r2SCAN+rVV10 run on tetragonal Gd3CTeBr2 (space group I4122) finished: crystal density = 7.13 g cm⁻³, formation energy ΔE_cp relative to the most competing phases = 89 meV atom⁻¹, energy of cohesion = 5.15 eV per atom, DOS(E_F) = 0.28 per eV per atom
GGA-PBE run on tetragonal Ti2SiO6 (space group P42/mnm) finished: crystal density = 4.16 g cm⁻³, formation energy ΔE_cp relative to the most competing phases = 130 meV atom⁻¹, energy of cohesion = 6.60 eV per atom
r²SCAN run on rhombohedral Cu2Mg3S4 (space group R-3m) finished: crystal density = 3.70 g cm⁻³, formation energy ΔE_cp relative to the most competing phases = 36 meV atom⁻¹, energy of cohesion = 3.90 eV per atom
r2SCAN+U+rVV10 run on monoclinic Cr(OH)Cl2·H2O (space group Cm) finished: crystal density = 2.54 g cm⁻³
r²SCAN run on cubic Pd3Al (space group Pm-3m) finished: crystal density = 9.91 g cm⁻³, energy of cohesion = 4.57 eV per atom, DOS(E_F) = 0.74 per eV per atom
r²SCAN run on CrFeCoAl (space group F-43m) finished: crystal density = 6.80 g cm⁻³, formation energy ΔE_cp relative to the most competing phases = 173 meV atom⁻¹, energy of cohesion = 4.22 eV per atom, DOS(E_F) = 0.15 per eV per atom
r2SCAN+D4 run on tetragonal TiNb2Br7 (space group I4/mmm) finished: crystal density = 4.65 g cm⁻³, formation energy ΔE_cp relative to the most competing phases = 55 meV atom⁻¹
r2SCAN+U+rVV10 run on monoclinic TlMnF4 (space group C2/c) finished: crystal density = 6.31 g cm⁻³, formation energy ΔE_cp relative to the most competing phases = -30 meV atom⁻¹
r2SCAN+U run on tetragonal manganese chloride (space group I-42d) finished: crystal density = 2.47 g cm⁻³, formation energy ΔE_cp relative to the most competing phases = 79 meV atom⁻¹ [observed: MnCl2 (C19, R-3m): density 2.977 g/cm³]
vdW-DF3-opt2 run on rhombohedral CsAcF4 (space group R-3m) finished: crystal density = 5.54 g cm⁻³, formation energy ΔE_cp relative to the most competing phases = 23 meV atom⁻¹
GGA-PBE run on LaPt2 (space group Cmmm) finished: crystal density = 12.60 g cm⁻³, formation energy ΔE_cp relative to the most competing phases = 82 meV atom⁻¹, energy of cohesion = 6.09 eV per atom, DOS(E_F) = 0.74 per eV per atom
GGA-PBE run on Gd6ZnAl3 (space group Cmm2) finished: crystal density = 6.87 g cm⁻³, formation energy ΔE_cp relative to the most competing phases = 14 meV atom⁻¹, energy of cohesion = 3.67 eV per atom, DOS(E_F) = 1.25 per eV per atom
r2SCAN+U run on tetragonal cobalt tetrafluoride (space group I4/mmm) finished: crystal density = 3.68 g cm⁻³, formation energy ΔE_cp relative to the most competing phases = 50 meV atom⁻¹, DOS(E_F) = 0.10 per eV per atom
r²SCAN run on cubic ZrOs2B (space group Pm-3m) finished: crystal density = 14.38 g cm⁻³, formation energy ΔE_cp relative to the most competing phases = 712 meV atom⁻¹, energy of cohesion = 6.88 eV per atom, DOS(E_F) = 0.56 per eV per atom
r²SCAN run on Ra2MnO4 (space group Fmm2) finished: crystal density = 8.48 g cm⁻³, formation energy ΔE_cp relative to the most competing phases = 49 meV atom⁻¹, energy of cohesion = 5.01 eV per atom
r²SCAN run on rhombohedral ScNiAs (space group R3m) finished: crystal density = 6.28 g cm⁻³, formation energy ΔE_cp relative to the most competing phases = 35 meV atom⁻¹, energy of cohesion = 4.91 eV per atom, DOS(E_F) = 0.03 per eV per atom